First-principles data

With PBEsol on HSE06 geometries, we obtain for the chlorine-fluorine pair (Cl_C–Fᵢ) in 4H-SiC (4H polytype, charge -1, spin 1/2, on the hexagonal site of C, about C1 symmetry, nucleus: F with 1 Si at 1.77 Å, part of the defect, 2.84 Å from the atom with the most spin) a Voronoi spin population of the atom of 0.004 electrons.

Calculations on the lanthanum-tantalum pair (LaHf–TaHf) in polar orthorhombic HfO₂ [Pca2₁] (charge +1, spin 1/2, about C1 symmetry, nucleus: La with 8 O at 2.29 to 2.91 Å, part of the defect, 2.31 Å from the atom with the most spin) with hybrid DFT (HSE06) (remark: a lower, rearranged state exists; the electron may be partly the host's own) yield a Voronoi spin population of the atom of 0.031 electrons, a net s-electron spin within the atom's projector augmented-wave sphere of 0.004 electrons, a net p-electron spin within the atom's projector augmented-wave sphere of 0.018 electrons, a d-orbital spin population in the atom's PAW sphere of 0.007 electrons and a N_f↑ − N_f↓ in the atom's PAW sphere of 0.004 electrons.